DFT results

At the HSE06 ΔSCF level, an O atom (bonded to 3 Ga at 1.88 to 2.00 Å; 2.9 Å from the defect's centre; 4.8 Å into the amorphous InGaZnO4 from the other interface) at an O vacancy (charge 0; 6.5 Å into the amorphous InGaZnO4 from the interface) in a stack of a-HfO2-coated a-InGaZnO4 (remark: atoms' shifts narrowly missed their lab check; one small model of the interface) shows an O 1s binding energy shift with respect to the same atom without the defect of -0.39 eV.

At the r²SCAN ΔSCF on HSE06 geometries level, an O atom (bonded to 1 H at 0.98 Å and 2 Hf at 2.11 to 2.18 Å; bonded to the added H; 5.2 Å into the amorphous HfO2 from the interface) at interstitial H (charge +1; 5.7 Å into the amorphous HfO2 from the interface) in a stack of a-HfO2-coated a-InGa3Zn2O8 (remark: atoms' shifts narrowly missed their lab check; one small model of the interface; includes a wider rearrangement of the stack) shows an O 1s binding energy shift with respect to the same atom without the defect of 1.69 eV.

At the r²SCAN ΔSCF on HSE06 geometries level, an O atom (bonded to 4 Hf at 2.21 to 2.32 Å; 2.9 Å from the defect's centre; 3.2 Å into the amorphous HfO2 from the interface) at an O vacancy (charge +2; 0.4 Å into the amorphous HfO2 from the interface) in a stack of a-HfO2-coated a-In3GaZn2O8 (remark: atoms' shifts narrowly missed their lab check; one small model of the interface; includes a wider rearrangement of the stack; atoms move off their sites) shows an oxygen 1s binding energy minus its average over the interior of the amorphous HfO2 lacking the defect of 0.25 eV.

At the r²SCAN ΔSCF level, the Al–O complex (AlSi–OC) in 4H-silicon carbide (P63mc) (4H polytype, charge -1, on the Si site with 4 C at 1.88 to 1.89 Å and the C site with 4 Si at 1.88 to 1.90 Å, atom: O with 2 Si at 1.71 to 1.75 Å and 1 Al at 1.91 Å, part of the defect) (remark: such values missed their lab check) shows a ΔE_B(O 1s) relative to O_C (q = +2) of -2.70 eV, an initial-state contribution to the O 1s core-level shift relative to substitutional O on the C site in charge state +2 of -3.29 eV and a final-state component of the O 1s CLS (vs. O_C with q = +2) of 0.59 eV.

At the PBEsol ΔSCF on r²SCAN geometries level, Zr on Hf's site next to interstitial N in monoclinic HfO2 (P21/c) (charge +3, atom: O with 1 N at 1.44 Å and 3 Hf at 2.24 to 2.60 Å, 1.4 Å from the defect) (remark: such values missed their lab check) shows a ΔE_B(O 1s) relative to the same site in the perfect lattice of 2.34 eV and an O 1s core-level binding energy shift relative to the average over O sites in the perfect crystal of 2.58 eV.

At the PBEsol ΔSCF on HSE06 geometries level, an O atom (bonded to 2 Al at 1.82 to 1.84 Å and 1 Ga at 1.91 Å; 3.7 Å from the defect's centre; 0.9 Å into the amorphous Al2O3 from the interface at the Ga face (0001) of Al0.25Ga0.75N) at interstitial H (charge +1; 0.7 Å into the amorphous Al2O3 from the interface at the Ga face (0001) of Al0.25Ga0.75N) in a stack of Al2O3 on (0001) Al0.25Ga0.75N (remark: atoms' shifts narrowly missed their lab check; one small model of the interface; the glass has partly ordered; a bond of the stack has broken) shows an O 1s binding energy shift with respect to the same atom without the defect of 0.30 eV, a contribution of initial-state effects to the oxygen 1s XPS shift compared with the same atom without the defect of 0.31 eV and a screening part of the defect-induced O 1s core-level shift (same atom, with vs. without the defect) of -0.01 eV.

According to HSE06 ΔSCF on r²SCAN+rVV10 geometries, an O atom (in Cl2OV; bonded to V) of the adsorbed product of the step Si-H* + VOCl3 → Si-VOCl2* + HCl on 2×1-reconstructed Si(100) slab with both atoms of every dimer singly H-terminated (at a coverage of 0.85/nm²) (remark: not checked against measurements; the product may have lower forms; less sure, as electrons probably drifted into a level that the hole pulls down) has an O 1s core-electron binding energy shift (ΔCEBE) relative to O bound to V in an isolated VOCl3 molecule of -3.19 eV.

According to HSE06 ΔSCF, an O atom (bonded to 3 Al at 1.82 to 1.88 Å and 1 Zn at 2.23 Å; 4.6 Å from the defect's centre; 0.2 Å into the amorphous Al2O3 from the interface) at an O vacancy (charge +2; 2.2 Å into the amorphous InGaZn4O7 from the interface) in a stack of a-Al2O3-coated a-InGaZn4O7 (remark: atoms' shifts narrowly missed their lab check; one small model of the interface) has an oxygen 1s binding energy minus its average over the interior of the amorphous Al2O3 lacking the defect of 1.89 eV.